Computed values

formula	symmetry	theory	result
Gd3Ru	Pnma	r²SCAN	N_5d(E_F) of Gd in states/(eV·Gd atom) 0.74; N_4f(E_F) of Gd in states/(eV·Gd atom) 0.025; N_4d(E_F) of Ru in states/(eV·Ru atom) 0.39
Sr2PdAu2	C2/m	r²SCAN	N_4d(E_F) of Sr in states/(eV·Sr atom) 0.35; N_4d(E_F) of Pd in states/(eV·Pd atom) 0.16; N_5d(E_F) of Au in states/(eV·Au atom) 0.048